Simulation summary

LDA run on TiCrN2 (P4/mmm) (remark: doubtful: the cell and its end members may not have kept one structure) finished: mixing enthalpy with respect to Fm-3m TiN and Fm-3m CrN = 0.744 meV/atom
HSE06 run on Ti3CrN4 (Pm-3m) (remark: doubtful: the cell and its end members may not have kept one structure) finished: mixing enthalpy with respect to Fm-3m TiN and Fm-3m CrN = 3.826 meV/atom